Computed values

[ωB97X-D3(BJ)] transition state of the gas-phase oxidative addition Ir(acac) + SiH2Cl2 → Ir(SiH2Cl)(acac)Cl, singlet path; acac: acetylacetonate: magnitude of ν_imag = 35 1/cm, net charge of the first reactant fragment from Hirshfeld population analysis = -0.15 e
[HSE06-D3(BJ)//r2SCAN+rVV10] (101) surface of α-cristobalite SiO2 with a single-silanol density of 4.9 nm⁻², etch step (*O)2SnF2 + H2O(g) → (*O)SnF2(OH) + *OH (H2O breaking the Sn-O back bond; once the site has reacted with 1 HF; Sn in place of the reacting Si atom; the site also has a dative bond to *OH), periodic slab with a lateral area of 1.63 nm²: calculated HOMO–LUMO gap of the thin slab before the step, including surface states = 6.07 eV, highest occupied orbital energy of the initial slab on the absolute vacuum scale = -9.27 eV, energy of the lowest unoccupied state of the initial slab, referenced to vacuum = -3.20 eV, calculated thin-slab band gap including surface states with the products adsorbed = 6.19 eV
[r2SCAN + SOC + Boltzmann transport with a constant mean free path] Ga2Rh3La (P6/mmm), relaxed using the r2SCAN functional (remark: the same calculation in r2SCAN missed its lab check; may not be converged; so anisotropic that a polycrystal's value can lie far from the mean): ordinary Hall effect (OHE) coefficient in a weak a-axis magnetic field at 295 K (negative for electrons) = -0.708 ×10⁻¹⁰ m³/C, ordinary part of the weak-field Hall coefficient at 295 K for H//c (RH < 0 if electron-like) = 10.3 ×10⁻¹⁰ m³/C, low-field ordinary Hall constant at 295 K, averaged over field directions (positive if hole-like) = 2.98 ×10⁻¹⁰ m³/C
[r2SCAN+rVV10] free-standing HfO2 slab (parent phase: polar orthorhombic Pca21, orientation: (001), cation layers: 4), polar c axis, 1×2 supercell, 1 O²⁻ added to the positive surface and as many removed from the negative surface per 52 Å² cell, surfaces labeled by the as-cut polarization (remark: not checked against measurements; the film left that phase as it relaxed, and what it became depends on the search): slab energy in excess of the bulk crystal divided by the total area of both surfaces = 2.021 J/m², E − E(bulk monoclinic P21/c) = 871.1 meV per cation, vacuum-level shift on going from the negatively to the positively polarised face = 0.29 eV
[PBE0-D3(BJ)/SMD//B3LYP-D4 with 12 explicit outer waters] the aqueous equilibrium [Ge(HO2)2(OH)4]²⁻ + H2O2 ⇌ [Ge(HO2)3(OH)3]²⁻ + H2O, ligand, in any protonation state: peroxide (remark: not checked against measurements, and ωB97M-V/SMD's mean absolute error on binding constants is 1.8 log units): logarithmic equilibrium constant log K at 25 °C = -0.9
[HSE06 (relaxed in HSE06)] O vacancy in low-density a-InGaZnO4 (density 4.75 g/cm³), site mean (remark: a learned potential made the glass; probably too shallow; leaves out levels buried in the valence band, so may be too shallow): occupied defect-state KS energy minus CBM energy, charge 0 = -1.71 eV
[r2SCAN ΔSCF on HSE06 geometries] HfO2/SiO2/Si0.75Ge0.25(001) (channel strained to Si), Si atom (bonded to 3 Si at 2.35 to 2.37 Å and 1 Ge at 2.39 Å; 7.3 Å into the Si0.75Ge0.25 from the Si0.75Ge0.25/SiO2 interface at the channel's lower face) in a stack (remark: atoms' shifts narrowly missed their lab check; one small model of the interface; the alloy is an ordered stand-in; the frozen core made Si's shifts 12% too large in test molecules): Si 2p BE shift (reference: mean peak position inside the Si0.75Ge0.25) = 0.00 eV
[rev-vdW-DF2] Co(CH2CHCH2) adsorbed on Co/Si-terminated CoSi(100) precovered with 15.4 Si per nm², 1.17 nm² cell (remark: the surface itself rearranges; the layer rearranges into a higher form than its reference, and a lower one may exist): d_min(Co–Si), adsorbate Co to surface Si = 2.18 Å, d_min(C–Si), adsorbate C to surface Si = 1.91 Å, max. Co-C bond length (adsorbate) = 2.12 Å, max. C-H bond length (adsorbate) = 1.10 Å, maximum C-C bond length within the adsorbate = 1.51 Å
[TASK] L21 AlHfNi2 (remark: not checked against measurements): ballistic-limit conductance per cross-sectional area, current crossing the (001) plane = 0.693 ×10¹⁵ S/m², ballistic-limit conductance per cross-sectional area, current crossing the (110) plane = 0.797 ×10¹⁵ S/m², ballistic-limit conductance per cross-sectional area, current crossing the (111) plane = 0.862 ×10¹⁵ S/m², orientation-averaged ballistic conductance per unit area = 0.797 ×10¹⁵ S/m²
[r²SCAN] amorphous In-Ga-Zn oxide (In:Ga:Zn = 2:1:2), O atom (bonded to 1 In, 1 Ga and 1 Zn; 3.28 Å from the defect) at an O vacancy holding one H (charge +1; as H on metal; the missing O was bonded to 3 In and 1 Ga; nearest metals Ga at 1.8 Å, In at 2.4 Å, In at 2.5 Å, In at 2.5 Å and Ga at 3.6 Å) (remark: not checked against measurements; a learned potential made the glass; without the cell's charged background, about 0.2 eV higher per unit of positive charge; with the core hole its sign may differ): ΔEB(O 1s, initial state) with respect to the pristine-film O average = -0.34 eV, defect-induced initial-state shift in the O 1s binding energy of the same atom = 0.19 eV
[GGA-PBEsol] Al self-diffusion in bulk fcc Al (remark: the same calculation in r2SCAN missed its lab check): migration barrier of the Al vacancy = 0.63 eV, migration barrier of the Al self-interstitial = 0.11 eV
[DFT-LDA] monoclinic (P21/c) ZrO2 with Al on 12.5% of the cation sites and W on 6.25% of the cation sites, stress-free, one quasi-random Zr26Al4W2O64 cell: average clamped static dielectric constant = 20.5, smallest principal value of εr^S (static) = 16.2, intermediate principal clamped static permittivity ε^S = 20.5, greatest principal value of the static relative permittivity tensor at zero strain change = 24.6
[rev-vdW-DF2//r2SCAN+rVV10] Si(100) (2×1) reconstructed surface with every dimer atom capped by one H, reaction Si-H* + SiHCl3 → Si-SiHCl2* + HCl, lateral cell area: 1.18 nm² (remark: not checked against measurements): energy of the adsorbed products relative to the separated reactants = 0.37 eV, energy of the separated products relative to the separated reactants = 0.50 eV, by-product desorption energy = 0.13 eV
[r2SCAN + SOC] LaPd2As2 (I4/mmm), r2SCAN structure: ρλ along the a axis at constant λ = 22.1 ×10⁻¹⁶ Ω m², ρ₀λ product along c (constant mean free path approximation) = 14.7 ×10⁻¹⁶ Ω m², resistivity times electron mean free path (same λ for all states, from the directional mean of the conductivity) = 18.9 ×10⁻¹⁶ Ω m²
[HSE] zircon (ZrSiO4), vacant O site (VO), charge -1, spin 1/2, about Cs symmetry, nucleus: Si with 3 O at 1.68 to 1.69 Å, 3.25 Å from the atom with the most spin: integrated spin magnetization in the atom's Voronoi volume = 0.027 electrons, Ns↑ − Ns↓ in the atom's PAW sphere = -0.005 electrons, atomic d spin population ρd (PAW sphere) = 0.003 electrons
[ωB97M-V/SMD//B3LYP-D4] aqueous cleavage of the Si-O bond of Si(OSi(OH)3)F2-OSi(OH)3 (a cluster model of SiO2) by OH⁻, extra explicit waters: 3, etchant: 1 M, mechanism: associative (remark: this method missed its lab check): electronic part (gas phase) of the Gibbs activation barrier at 25 °C = 36.9 kJ mol⁻¹, continuum solvation correction ΔΔG_solv to the free-energy barrier at 25 °C = 16.4 kJ mol⁻¹, ZPE contribution to ΔG‡ at 25 °C = -3.3 kJ mol⁻¹, ΔH_therm contribution to ΔG‡(25 °C) = -1.5 kJ mol⁻¹, contribution of the entropy of activation to ΔG‡ at 25 °C (−TΔS‡) = 2.7 kJ mol⁻¹
[ωB97M-V//r2SCAN+rVV10] HCl on GaN(10-10) (F on every top Ga, H on every top N, one each), coverage 1.01 per nm², reacted: split into Cl (on Ga) and HF (with F from the surface, unbound), 1 Cl-H bond opened (remark: not checked against measurements; other products may be lower): energy of reactive adsorption from the gas phase, negative for exothermic adsorption = -0.85 eV
[r2SCAN + SOC + a Boltzmann size-effect model] L12 InMg3 (Pm-3m), orientation-averaged, single crystal, diffuse surface scattering (p = 0) (remark: not checked against measurements; its bulk resistivity comes from a calculation that missed its lab check): resistivity at 295 K for a film thickness of 5 nm = 15.3 uOhm cm, resistivity at 295 K for a film thickness of 10 nm = 11.1 uOhm cm, resistivity at 295 K for a film thickness of 20 nm = 8.70 uOhm cm, resistivity at 295 K for a film thickness of 50 nm = 7.23 uOhm cm
[r2SCAN + transition-state theory with r2SCAN vibrations] Ni3Si (Pm-3m), vacant Si site (VSi) (remark: this method missed its lab check on diffusion in compounds; uses lower magnetic states in which it wasn't relaxed): log10 of the defect diffusion coefficient in cm²/s at 300 °C = -19.6
[rev-vdW-DF2] SiH* → H* + Si* on Si-precovered Rh(211) (20.6 Si atoms/nm²), simulation cell of 1.07 nm² in the surface plane (remark: this method missed its lab check on clean surfaces' barriers; the surface itself rearranges; the layer rearranges into a lower form than its reference; an adsorbed state may be short-lived; the layer has a lower arrangement that the search missed; the barrier may be too high, as the path starts above the reactants' lowest state; counts from the reactant's rearranged layer; the top may be too high, as its layer is in a higher form than the reactant's; a lower path, on which other bonds change too, may exist): reverse barrier height, Eb,rev, from products at infinite separation on the surface = 1.03 eV
[optB88-vdW//rev-vdW-DF2] reaction N2* → 2 N* on Si-terminated C49-TiSi2(021) (axes a < c < b) (remark: not checked against measurements): ΔE_rxn (species adsorbed separately) = -2.46 eV
[r2SCAN-D4//ωB97X-D3(BJ)] gas-phase ion-pair formation e⁻ + LaMe3 → LaMe2⁺ + CH3⁻ + e⁻ (remark: not checked against measurements): reaction threshold energy from thermochemistry at 0 K = 7.83 eV
[PBEsol on rescaled r2SCAN geometries] NbAl3 (I4/mmm), H trapped at a vacancy of Al, the lowest of the inequivalent Al sites, H next to 2 Nb and 2 Al, including the vacancy's formation, H taken from H2 gas, removed Al referred to the pure element (remark: not checked against measurements): energy of solution ΔE_sol (ZPE not included) = 1.79 eV
[HSE06 on r2SCAN geometries] InAs:Tl (F-43m, [Tl] = 1.1×10²¹ cm⁻³, 6.25% of the In sublattice), periodic dopant array, charge state q = 0, cell fixed to the undoped r2SCAN+rVV10 lattice, no SOC (remark: this method missed its lab check): calculated Eg(doped) − Eg(undoped), taken between host-like band edges = -0.100 eV
[r²SCAN] surface Ru vacancy on Al/Ru-terminated Ru2Al3(110) (Os2Al3 structure), ideal bulk-truncated surface (remark: not checked against measurements; a lower path may exist; uses lower magnetic states in which it wasn't relaxed; this ideal face wouldn't be stable in equilibrium): Vineyard frequency prefactor, [-110] crossing hop = 58 THz, magnitude of the imaginary frequency at the saddle point, across [-110] = 2.6 THz
[HSE] one F atom replacing one O atom in amorphous In-Ga-Zn oxide (In:Ga:Zn atomic ratio 1:3:2), site mean, EF set to the CBM, μ values = ½E(F2) and ½E(O2) (remark: a learned potential made the glass; not checked against measurements): defect formation energy, q = +1 = -0.19 eV
[HSE06 on r2SCAN geometries] amorphous InGaZnO_x (In/Ga/Zn molar ratio 1/2/1), O atom (bonded to 2 In and 1 Ga; 2.89 Å from the defect) at interstitial H (charge +1; as a hydroxyl; nearest metals In at 2.5 Å, Ga at 2.5 Å, In at 2.6 Å, Ga at 3.0 Å and Ga at 3.0 Å) (remark: such values missed their lab check; a learned potential made the glass; includes a lasting rearrangement of the glass): ¹⁷O quadrupolar coupling constant C_Q = 5.48 MHz
[r2SCAN+rVV10] bulk ScF3 (Pm-3m), etch reaction ScF3(s) + 2 CO(g) → ScF3(CO)2(g): energy of the overall reaction per atom removed = 2.63 eV
[CCSD(T)//ωB97X-D3(BJ)] gas-phase ion-pair formation e⁻ + VMe4 → VMe3⁺ (rearranged) + CH3⁻ + e⁻ (remark: not checked against measurements; some of this molecule's thresholds have a large triples correction): reaction threshold energy from thermochemistry at 0 K = 8.99 eV
[optB88-vdW//r2SCAN+rVV10] clean W(110), methoxo(methyl)bis(methylcyclopentadienyl)hafnium adsorbed on a full inhibitor layer of butanethiol (bound by BuSH → C4H9* + S* + ½ H2; 2.7 per nm²), less one molecule per cell,, lateral cell area: 1.48 nm² (remark: not checked against measurements): ΔE_ads for the molecularly adsorbed state (negative = stable) = -1.26 eV
[r²SCAN] interstitial oxygen in amorphous Ga2O3, peroxo species when q = 0, r(O–Ga) = 1.86, 2.16 Å and, for the partner atom, r(O′–Ga) = 1.90, 2.16 Å (remark: a learned potential made the glass; not checked against measurements, and a related check on crystals missed; a single hole may be bound too weakly; one site in one model): (0/1−) level's depth below the conduction band minimum = 0.57 eV, (1−/2−) level's depth below the conduction band minimum = 1.50 eV, (0/1−) level relative to the valence band maximum = 1.95 eV, (1−/2−) level relative to the valence band maximum = 1.02 eV
[a collision-limit estimate on r2SCAN-D4//PBE0-D3(BJ)] gas-phase reaction BMe2F → BMeF + Me (remark: not checked against measurements): upper-limit estimate of log10(k∞ / s⁻¹) at T = 200 °C = -26.7, upper-limit estimate of log10(k∞ / s⁻¹) at T = 300 °C = -18.8, upper-limit estimate of log10(k∞ / s⁻¹) at T = 400 °C = -13.2